First-principles data

| formula | case | method | remark | quadrupole coupling C_Q of ⁷¹Ga [MHz] | field-gradient asymmetry η |
|---|---|---|---|---|---|
| InGaZnO$_4$ with an amorphous structure | Ga atom (bonded to 5 O; to 4 O without the defect; 2.59 Å from the defect) at an O vacancy holding one H (charge -1; as H on metal; the missing O was bonded to 1 In, 1 Ga and 1 Zn; nearest metals In at 1.5 Å, Ga at 1.6 Å, Ga at 2.6 Å, Ga at 3.5 Å and Ga at 3.6 Å) | r2SCAN | such values missed their lab check; a learned potential made the glass; the structure isn't a minimum in HSE06; metals trap two of the electrons, and in HSE06 such forms are almost never as stable as charge +1 | 30.2 | 0.62 |